First-principles data

Q: What does LAK on r2SCAN geometries give for an O atom (bonded to 2 In and 2 Zn; 3.30 Å from the defect) at an O vacancy (charge +2; the missing O was bonded to 3 In and 1 Ga; nearest metals In at 2.0 Å, Ga at 2.2 Å, In at 2.4 Å, In at 2.8 Å and Zn at 3.5 Å) in amorphous InGaZnO4 of low density (4.75 g/cm³) (remark: such values missed their lab check; a learned potential made the glass; the sign means little, as η is near 1)?
A: The quadrupole coupling C_Q of ¹⁷O is 2.29 MHz.

Task: estimate the r2SCAN + SOC + a Boltzmann size-effect model result for beta-LiAg (space group Pm-3m, #221) (no grain boundaries, completely diffuse surface scattering, orientation average) (remark: not checked against measurements; its bulk resistivity comes from a calculation that missed its lab check).
Answer: square-wire resistivity at 295 K (5 nm wide) 28.0 μΩ cm, square-wire resistivity at 295 K (10 nm wide) 17.9 μΩ cm, square-wire resistivity at 295 K (20 nm wide) 12.7 μΩ cm and square-wire resistivity at 295 K (50 nm wide) 9.61 μΩ cm

Q: What does r²SCAN give for an O atom (bonded to 2 In, 1 Ga and 1 Zn; 2.68 Å from the defect) at interstitial H (charge -1; as a hydroxyl; nearest metals Zn at 2.4 Å, Ga at 2.5 Å, Ga at 2.6 Å, In at 2.8 Å and Ga at 2.8 Å) in In-Ga-Zn oxide (amorphous, 2:1:2 metal atomic ratio) (remark: such values missed their lab check; a learned potential made the glass; the structure isn't a minimum in HSE06; it may ionize in a larger cell; metals trap two of the electrons, and in HSE06 such forms are almost never as stable as charge +1; includes a lasting rearrangement of the glass)?
A: The quadrupole coupling C_Q of ¹⁷O is -2.73 MHz and the field-gradient asymmetry η is 0.50.

Task: estimate the optB88-vdW//r2SCAN+rVV10 result for the reaction [C4H9S]* + Ru(chd)(CO)3 → [C4H9S]Ru(chd)(CO)2* + CO (Ru(chd)(CO)3 = tricarbonyl(1,3-cyclohexadiene)ruthenium) at a full inhibitor layer of butanethiol (bound by BuSH → C4H9S* + ½ H2; 5.6 per nm²) on clean TiN(100) (surface cell area 1.78 nm²) (remark: not checked against measurements; from a constrained structure, not a true saddle; its electronic state is in doubt; the reference layer relaxed to a lower form).
Answer: activation barrier (from the adsorbed state) 5.75 eV

Task: estimate the r2SCAN with semicore states result for an O atom (bonded to 4 Zn at 1.92 to 2.15 Å) in amorphous Ga-Zn mixed oxide with a molar Ga-to-Zn ratio of 1:5 (quenched sample no. 1, free of defects) (remark: such values missed their lab check; a learned potential made the glass).
Answer: quadrupole coupling C_Q of ¹⁷O 2.85 MHz

Q: What does r2SCAN+rVV10 give for the reaction O-H* + Zr(NMe2)4 → O-Zr(NMe2)3* + HNMe2 (first ligand exchange) on α-cristobalite SiO2(101) with 4.9 single silanols per nm² (1.63 nm² cell) (remark: this method missed its lab check on barriers; no saddle was found; the barrier from the intact adsorbed state is unknown)?
A: The activation barrier (from the start of the path) is 0.00 eV and the overall barrier (largest rise from any state to a later one, desorption included) is 0.94 eV.

Task: estimate the r²SCAN result for a Zn atom (bonded to 4 O; 3.68 Å from the defect) at interstitial H (charge -1; as H on metal; nearest metals Zn at 1.8 Å, Zn at 1.9 Å, In at 2.1 Å, Zn at 2.9 Å and Zn at 3.0 Å) in amorphous In-Zn mixed oxide with a molar In-to-Zn ratio of 1:3 (remark: not checked against measurements; a learned potential made the glass; usually not the lowest form at this charge; without the cell's charged background, about 0.2 eV higher per unit of positive charge; with the core hole its sign may differ).
Answer: initial-state Zn 1s binding-energy shift (relative to its element's mean in the defect-free film) 0.21 eV and initial-state Zn 1s binding-energy shift (relative to the same atom without the defect) -0.04 eV

Q: What does B2GP-PLYP-D3(BJ)//ωB97X-D3(BJ) give for dissociative attachment (e + Cr(PF3) → PF3⁻ + Cr, gas phase) (remark: not checked against measurements)?
A: The thermochemical threshold energy at 0 K is 0.42 eV.

Task: estimate the r2SCAN on HSE06 geometries result for the V_{Al}–H_{i} pair in wurtzite AlN (space group P6_3mc, #186) (charge 0, spin 1, about Cs symmetry, nucleus: N with 3 Al at 1.83 to 1.84 Å, 3.35 Å from the atom with the most spin) (remark: in a test radical the isotropic part was over 25% off the all-electron value).
Answer: isotropic ¹⁴N hyperfine coupling a 13.5 MHz and axial ¹⁴N hyperfine coupling b (A∥ = a + 2b) 6.69 MHz

Task: estimate the HSE result for interstitial Ni in zinc-blende GaP (space group F-43m) (remark: a lower state may be missing; less sure for a partly filled d or f shell; this method missed its lab check).
Answer: transition level above valence band (+1/0) 0.73 eV and transition level below conduction band (+1/0) 1.53 eV

Q: What does PBEsol ΔSCF on r2SCAN+rVV10 geometries give for a Cl atom (in Cl3MoO; bonded to Mo, and to W of the surface) of the adsorbed product of the step MoOCl4 → MoOCl3* + Cl* on bare W(110) (coverage 0.88 per nm²) (remark: its lab check passed, but had no case like this; not fully relaxed in its magnetic state; the product may have lower forms)?
A: The core-level Cl 2p3/2 binding energy (from the Fermi level, calibrated to one measured line) is 198.77 eV.

Q: What does B2GP-PLYP-D3(BJ)//ωB97X-D3(BJ) give for gaseous NbCl5(PH3) (name: pentachloro(phosphine)niobium) (remark: not checked against measurements; DFT may falsely share the charge between the ion's pieces)?
A: The adiabatic ionization energy (the cation is in loosely held pieces) is 9.31 eV.